First-principles data

PBE gives CsRb2Sn3I9 in P-3m1 (remark: doubtful: the cell and its end members may not have kept one structure) an energy of mixing ΔE_mix (reference states: CsSnI₃ and RbSnI₃, both in space group Pm3̄m) of -0.029 meV/atom.